First-principles data

Q: What does DFT (LDA) give for monoclinic Hf2Ta2Te3SSe4 [Cm, no. 8]?
A: The density of states N(E) averaged over approximately EF ± 0.4 eV is 0.440 states/eV per atom.

Task: estimate the DFT-r2SCAN result for molybdenum on the hafnium site (MoHf) (8-fold site) in trigonal Hf5Si3 [P-31m, no. 162] (1 out of 30).
Answer: density of states N(E) averaged over approximately EF ± 0.4 eV 0.444 states/eV per atom

Task: estimate the DFT-PBEsol result for a neutral Al vacancy in LaMn2Al2C [P4/mmm] (24-atom cell).
Answer: density of states N(E) averaged over approximately EF ± 0.4 eV 0.687 states/eV per atom, electron spin polarization in an energy window around EF -24.15 %, net spin magnetisation per cell 8.142 μB and largest local spin magnetic moment μ_spin 1.260 μB

Task: estimate the DFT-PBEsol result for orthorhombic Sr4Ti4O11 [Pmm2, no. 25].
Answer: density of states N(E) averaged over approximately EF ± 0.4 eV 0.288 states/eV per atom, electron spin polarization in an energy window around EF 7.24 % and largest local spin magnetic moment μ_spin 0.170 μB

Task: estimate the r²SCAN+rVV10 result for RuCuO4 [Pnc2] (remark: doubtful: a missing or small moment may come from starting with too little spin, or none).
Answer: density of states N(E) averaged over approximately EF ± 0.4 eV 0.540 states/eV per atom

Q: What does DFT-r2SCAN give for monoclinic Ta11Nb [C2/m, no. 12]?
A: The density of states N(E) averaged over approximately EF ± 0.4 eV is 1.292 states/eV per atom.

Q: What does r²SCAN+D3(BJ) give for Ag8In2Sn [C2/m]?
A: The density of states N(E) averaged over approximately EF ± 0.4 eV is 0.261 states/eV per atom.

Task: estimate the DFT-HSE06 result for tantalum on the hafnium site (TaHf) (8-fold site) in hexagonal Hf5CuPb3 [P6_3/mcm, no. 193] (10% Ta substitution).
Answer: density of states N(E) averaged over approximately EF ± 0.4 eV 0.567 states/eV per atom

Q: What does DFT-r2SCAN give for rhombohedral Pt3Cu4 [R3, no. 146]?
A: The density of states N(E) averaged over approximately EF ± 0.4 eV is 0.652 states/eV per atom.

Q: What does DFT-r2SCAN give for orthorhombic Hf2ScNb5C8 [Cmmm, no. 65] (distant pair)?
A: The density of states N(E) averaged over approximately EF ± 0.4 eV is 0.281 states/eV per atom and the pair association energy (negative favors association) is 0.061 eV.

Task: estimate the optB88-vdW result for a neutral tellurium vacancy (VTe) (site 1 of 2) in rhombohedral RhPd3Te6 [R3, no. 146] (30-atom host supercell).
Answer: density of states N(E) averaged over approximately EF ± 0.4 eV 0.570 states/eV per atom

Task: estimate the DFT-HSE06 result for tantalum on the niobium site (Ta_{Nb}) (site 1 of 3) in trigonal Nb3V2CN4 [P3m1, no. 156] (1 out of 12).
Answer: density of states N(E) averaged over approximately EF ± 0.4 eV 0.279 states/eV per atom

Task: estimate the DFT (LDA) result for Zr substituting for Ti (14-fold site) in HfTi3Al2 [P-3m1] (16.7% Zr).
Answer: density of states N(E) averaged over approximately EF ± 0.4 eV 0.951 states/eV per atom

Task: estimate the DFT-PBEsol result for neutral antisite tungsten on the titanium sublattice (WTi) (site 3 of 4) in rhombohedral Ti4WAl2C3 [R3m, no. 160] (40-atom host supercell).
Answer: density of states N(E) averaged over approximately EF ± 0.4 eV 0.383 states/eV per atom

Q: What does DFT-r2SCAN give for hexagonal BaSi2 [P6/mmm, no. 191]?
A: The density of states N(E) averaged over approximately EF ± 0.4 eV is 0.517 states/eV per atom.

Q: What does r²SCAN+SOC give for lutetium on the niobium site (LuNb) in WC-type NbN (1 out of 18)?
A: The density of states N(E) averaged over approximately EF ± 0.4 eV is 0.263 states/eV per atom.

Q: What does optB86b-vdW give for gallium on the tin site (GaSn) (site 2 of 2) in trigonal TaSn2PtSe8 [P3m1, no. 156] (25% Ga substitution)?
A: The density of states N(E) averaged over approximately EF ± 0.4 eV is 0.354 states/eV per atom.

Task: estimate the DFT-r2SCAN result for titanium on the molybdenum site (TiMo) in cubic MgMoFe4 [F-43m, no. 216] (1 out of 4) (remark: doubtful).
Answer: density of states N(E) averaged over approximately EF ± 0.4 eV 0.617 states/eV per atom, electron spin polarization in an energy window around EF 11.10 %, net spin magnetisation per cell 30 μB and largest local spin magnetic moment μ_spin 2.457 μB

Task: estimate the r²SCAN+SOC result for orthorhombic Ca2Ni4PAs3 [C222, no. 21].
Answer: density of states N(E) averaged over approximately EF ± 0.4 eV 0.563 states/eV per atom

Q: What does DFT-PBEsol give for tetragonal Ru6CoCuAl8 [P4/mmm, no. 123]?
A: The density of states N(E) averaged over approximately EF ± 0.4 eV is 0.633 states/eV per atom.

Q: What does N12 give for Co2AgS4 [I41/amd]?
A: The density of states N(E) averaged over approximately EF ± 0.4 eV is 0.514 states/eV per atom.

Q: What does optPBE-vdW give for rhombohedral TiW6 [R-3m, no. 166]?
A: The density of states N(E) averaged over approximately EF ± 0.4 eV is 0.471 states/eV per atom.

Task: estimate the rVV10 result for neutral antisite selenium on the tellurium sublattice (SeTe) (site 1 of 2) in monoclinic Hf5S5Se3Te2 [Cm, no. 8] (30-atom host supercell).
Answer: density of states N(E) averaged over approximately EF ± 0.4 eV 0.122 states/eV per atom

Q: What does vdW-DF2 give for neutral antisite tantalum on the vanadium sublattice (Ta_{V}) (site 2 of 2) in orthorhombic TaWV2S8 [Pmm2, no. 25] (24-atom host supercell)?
A: The density of states N(E) averaged over approximately EF ± 0.4 eV is 0.448 states/eV per atom, the electron spin polarization in an energy window around EF is -7.58 %, the net spin magnetisation per cell is 3.322 μB and the largest local spin magnetic moment μ_spin is 1.140 μB.

Task: estimate the DFT-HSE06 result for rhombohedral GdNiO3 [R-3c, no. 167] (remark: doubtful).
Answer: density of states N(E) averaged over approximately EF ± 0.4 eV 0.079 states/eV per atom

Q: What does DFT-HSE06 give for rhombohedral CaCu4P2 [R-3m, no. 166]?
A: The density of states N(E) averaged over approximately EF ± 0.4 eV is 0.110 states/eV per atom.

Task: estimate the DFT-r2SCAN result for TaPt2Ni [F222].
Answer: density of states N(E) averaged over approximately EF ± 0.4 eV 0.436 states/eV per atom

Task: estimate the DFT-HSE06 result for neutral antisite indium on the palladium sublattice (InPd) in tetragonal Pd2ZnIn [P4/mmm, no. 123] (32-atom host supercell).
Answer: density of states N(E) averaged over approximately EF ± 0.4 eV 0.282 states/eV per atom

Task: estimate the DFT (LDA) result for MgY2Pt3Ge4 [P-4m2].
Answer: density of states N(E) averaged over approximately EF ± 0.4 eV 0.349 states/eV per atom

Q: What does r²SCAN+rVV10 give for Mn4OsSi [P2/m]?
A: The density of states N(E) averaged over approximately EF ± 0.4 eV is 0.730 states/eV per atom, the electron spin polarization in an energy window around EF is -2.23 % and the largest local spin magnetic moment μ_spin is 3.311 μB.

Task: estimate the DFT-HSE06 result for neutral interstitial sulfur (S_{i}) in monoclinic TaNb4Se2S2 [C2/m, no. 12] (27-atom host supercell).
Answer: density of states N(E) averaged over approximately EF ± 0.4 eV 0.376 states/eV per atom

Q: What does DFT-HSE06 give for Tl8Ga [C2/m]?
A: The density of states N(E) averaged over approximately EF ± 0.4 eV is 0.417 states/eV per atom.